Simulation summary

DFT (PBEsol) run on CaAu2 in Imma, r2SCAN structure, axes a < b < c finished: ballistic-limit conductance per cross-sectional area, current crossing the (111) plane = 0.515 ×10¹⁵ S/m²